Calculated properties

Q: What does harmonic transition-state theory on RPBE//rev-vdW-DF2 give for *CH3NC(CH3)O + *O → *CH3C(O)NCH2 + *OH on Cu(111)?
A: The log10 of the forward rate constant in s⁻¹ (200 °C, per site at unit coverages) is 1.9, the log10 of the forward rate constant in s⁻¹ (300 °C, per site at unit coverages) is 3.7, the log10 of the forward rate constant in s⁻¹ (400 °C, per site at unit coverages) is 5.0 and the log10 of the backward rate constant in s⁻¹ (300 °C, per site at unit coverages) is 7.7.

Task: estimate the r2SCAN+rVV10 result for the etch step *Ti + *NH2 + HBr(g) → *Ti-Br + NH3(g) (HBr turning NH2 into NH3; once the site has reacted with 2 HBr) on clean (100) surface of TiN (surface unit cell of 1.16 nm²) (remark: not checked against measurements; a barrierless path may exist; a higher saddle may lie on the way).
Answer: overall barrier (largest rise from any state to a later one, desorption included) 1.07 eV

Q: What does ωB97M-V//r2SCAN+rVV10 give for the reaction Cu* + Cl* + CH3OH(g) → Cu(OCH3)* + HCl(g) at a top Cu atom (originally bonded to 3 Cl) on CuCl(110) (1.60 nm² cell) (remark: not checked against measurements; the whole slab distorted, so it may not be the real surface)?
A: The reaction energy of the ligand's uptake is 1.04 eV.

Task: estimate the DFT-r2SCAN result for the nearest metal to an H on metal at an O vacancy holding two H (charge 0) in amorphous oxide with a metal composition of In:Ga:Zn = 5:1:6 (remark: such values missed their lab check, which had only other elements; a learned potential made the glass; most sites include a lasting rearrangement of the glass).
Answer: size of the quadrupole coupling C_Q of ¹¹⁵In (mean over 4 sites where that is In) 208 MHz, size of the quadrupole coupling C_Q of ¹¹⁵In (lowest of 4 sites where that is In) 145 MHz, size of the quadrupole coupling C_Q of ¹¹⁵In (highest of 4 sites where that is In) 339 MHz and scatter (1σ) of the size of the quadrupole coupling C_Q of ¹¹⁵In (over 4 sites where that is In) 88 MHz

Q: What does r2SCAN+rVV10 give for the band of the Ta-O stretch of OH bonded to Ta (mixed with the bend of OH bonded to Ta; the higher in wavenumber of 2 such; one mode per cell) at the reacting site before the step Ta-O-H* + HfCl4 → Ta-O-HfCl3* + HCl (earlier: TaCl5 binds at O-H and loses Cl as HCl, then H2O replaces the grafted group's Cl with OH, releasing HCl (four times)) on low-cristobalite SiO2(101) (single-silanol coverage: 4.9 nm⁻²) (1.6 nm² supercell) (remark: not checked against measurements)?
A: The infrared intensity (per cell, field normal to the surface) is 56 km/mol.

Task: estimate the r2SCAN+rVV10 result for magnesium substituting for Si at the coincidence-matched interface of Si-terminated CoSi2(111) and two sheets of graphene (substituting for Si 0.8 Å from the interface plane, one solute atom per 1.10 nm², matched at 3:7 surface cells, rotated by 10.9°, graphene strained by 0.1% and 0.1%) (remark: not checked against measurements; an idealized interface, with no sites tried inside the graphene).
Answer: segregation energy from a substitutional site in bulk CoSi2 (negative if bound) -1.32 eV

Task: estimate the RPBE result for an O vacancy near the interface of SiO2 on Si0.75Ge0.25(001) strained to Si (5.7 Å into the amorphous SiO2 from interface 1, total charge 0, reaction: Si-Si + HCl → Si-Cl + H-Si) (remark: one path at one site in one model; an end point may not be fully relaxed; may include a change elsewhere in the stack; not checked against measurements).
Answer: energy of the final state relative to the neutral site alone and HCl in the gas -0.09 eV

Task: estimate the r2SCAN-D4 on a saddle from the learned potential OrbMol-v2 result for the protonolysis reaction RhH(CO)4(g) + PH3(g) → Rh(PH2)(CO)4(g) + H2(g) (remark: not checked against measurements; DFT didn't confirm this saddle).
Answer: transition-state electronic energy relative to the separated reactants (singlet path) 289.6 kJ/mol

Task: estimate the r2SCAN+rVV10 result for a shorted capacitor of tetragonal (P4mm) PbTiO3 (001) between Ir(001) electrodes (16 cation planes thick, ending in TiO2 below and PbO above, fcc Ir strained to fit the film, abrupt single-domain model, polarized away from the top interface, planes counted from the interface that the polarization points away from) (remark: not checked against measurements).
Answer: out-of-plane polar cation-anion offset in cation plane 13 0.30 Å, out-of-plane polar cation-anion offset in cation plane 14 0.22 Å, out-of-plane polar cation-anion offset in cation plane 15 0.22 Å and out-of-plane polar cation-anion offset in cation plane 16 0.22 Å

Q: What does DFT-PBEsol give for a (110) superlattice of perovskite SrTiO3 and SrHfO3 (3 and 1 cation planes in turn, stress-free) (remark: not checked against measurements)?
A: The energy relative to 0.75 perovskite SrTiO3 + 0.25 perovskite SrHfO3 is 64.5 meV per formula unit.

Q: What does r2SCAN with half a core hole give for an O atom (neighbours Zn at 2.00 Å (which has 4 O), Zn at 2.00 Å (4 O), Zn at 2.09 Å (4 O), In at 2.16 Å (5 O); 3.21 Å from the defect) at an O vacancy (charge 0; the missing O was bonded to 2 In and 2 Zn; nearest metals In at 1.5 Å, In at 2.0 Å, Zn at 2.5 Å, Zn at 2.9 Å and Zn at 3.0 Å) in a-In-Zn-O (cation ratio In:Zn = 1:3) (broadened by 1 eV, energy scale aligned to the experimental peak of ZnO) (remark: such values missed their lab check; a learned potential made the glass; includes a lasting rearrangement of the glass)?
A: The onset of the O K-edge absorption (where the cross-section reaches 0.25 Mb) is 531.81 eV, the centroid of the O K-edge absorption (over 528 to 548 eV) is 538.38 eV, the peak energy of the O K-edge absorption (1st of 3 peaks) is 533.8 eV, the peak energy of the O K-edge absorption (2nd of 3 peaks) is 535.7 eV and the peak energy of the O K-edge absorption (3rd of 3 peaks) is 544.9 eV.

Q: What does ωB97X-D3(BJ) give for the reactant complex (RC) for the ligand-exchange reaction Rh(CH2CHCH2)(CO)2 + Ga(CH3)3 → Rh(CH3)(CO)2 + Ga(CH2CHCH2)(CH3)2 in the gas phase (spin-zero state)?
A: The Ga-C distance (bond that the reaction forms) is 3.43 Å and the Ga-C Mayer bond order (bond that the reaction forms) is 0.00.